{"formula": "CaPdSi", "sg": "P4/nmm", "xc": "r2SCAN", "energy of formation [eV per atom]": -0.72}
{"formula": "monoclinic YWN₃", "sg": "No. 6", "xc": "WC", "remark": "doubtful: it includes the strain energy of another functional's geometry", "energy of formation [eV per atom]": -1.29}
{"formula": "rhombohedral AuIrS₂", "sg": "No. 166", "xc": "PET-OMat-S (machine-learned potential)", "energy of formation [eV per atom]": -0.34}
{"formula": "monoclinic Y₄GaPS₂", "sg": "No. 10", "xc": "HSE06", "energy of formation [eV per atom]": -1.75}
{"formula": "SrPdZn", "sg": "P-6m2", "xc": "HSE06", "energy of formation [eV per atom]": -0.61}
{"formula": "Na2CdF6", "sg": "Fm-3m", "xc": "PET-MAD-S 1.6 (machine-learned potential)", "energy of formation [eV per atom]": -1.93}
{"formula": "orthorhombic MnNiIrSn", "sg": "No. 47", "xc": "r2SCAN", "energy of formation [eV per atom]": -0.25}
{"formula": "Nb3MoS5Se3", "sg": "P3m1", "xc": "r2SCAN+D3(BJ)", "energy of formation [eV per atom]": -1.09}
{"formula": "rhombohedral ordered In₀.₃₇₅Ga₀.₆₂₅P₀.₂₅As₀.₇₅", "sg": "No. 160", "xc": "PBEsol", "energy of formation [eV per atom]": -0.24}
{"formula": "trigonal ordered Hf₀.₅Zr₀.₅S₀.₇₅Se₁.₂₅", "sg": "No. 156", "xc": "rVV10", "energy of formation [eV per atom]": -1.45}
{"formula": "triclinic MgIn₂Se₃S", "sg": "No. 1", "xc": "r2SCAN+D3(BJ)", "remark": "doubtful: it includes the strain energy of another functional's geometry", "energy of formation [eV per atom]": -0.95}
{"formula": "trigonal CaMg₂P₂", "sg": "No. 164", "xc": "PBEsol", "energy of formation [eV per atom]": -0.97}